Simulation summary

According to HSE06, a B-for-Ga substitution next to a H interstitial defect in zincblende gallium monoarsenide (charge 0, spin 1/2, about C3v symmetry, nucleus: As with 1 H at 2.02 Å and 3 Ga at 2.42 to 2.43 Å, with the most spin) has a ⁷⁵As nuclear quadrupole coupling constant of 102 MHz, a nuclear quadrupole coupling asymmetry η of 0.00, a spin-up minus spin-down electron count in the atom's Voronoi cell of 0.530 electrons, an integrated s spin density inside the atomic PAW sphere of 0.016 electrons, a p contribution to the site's PAW-sphere spin magnetisation of 0.309 electrons and a d-projected spin magnetization within the atom's PAW sphere of -0.001 electrons.